Compound; Space group; Case; Functional; Remark; Direct multiphonon capture cross-section at 300 K (electron capture at charge +5) [cm²]; Direct multiphonon capture cross-section at 150 K (electron capture at charge +5) [cm²]; Direct multiphonon capture cross-section at 450 K (electron capture at charge +5) [cm²]; Direct multiphonon capture coefficient at 300 K (electron capture at charge +5) [cm³/s]; Activation energy of the capture cross-section near 300 K (electron capture at charge +5) [eV]
wurtzite ZnO; P63mc; As on O's site, net spin 0 μB at charge +5 and 1 μB at charge +4, in a metastable form at charge +5; HSE06 + one-dimensional multiphonon theory; "it has rearranged away from the named sites; one charge is never the lowest (negative U); the same atoms are lower as another defect; an unsure charge correction; one vibration describes it poorly; from an extrapolated curve; other routes probably dominate; such values missed their lab check badly, and real capture can be far faster"; 1.3e-14; 2.1e-14; 9.4e-15; 3e-07; -0.02